r2SCAN+rVV10 run on Zr impurity replacing Hf at the 180° DW on (100) in the polar o-phase (Pca2_1) of Hf0.5Zr0.5O2, tetragonal pattern preserved, polar layers aligned, layered cation ordering alternating along c, charge state 0, defect at (0, 0, 0) in the nonpolar parent cell, one defect per 51 Å² of wall area finished: shortest bond of Zr (at its best place at the wall) = 2.04 Å, Bader charge of Zr (at its best place at the wall) = 2.69 e, shortest bond of Zr (in its preferred domain) = 2.03 Å, Bader charge of Zr (in its preferred domain) = 2.69 e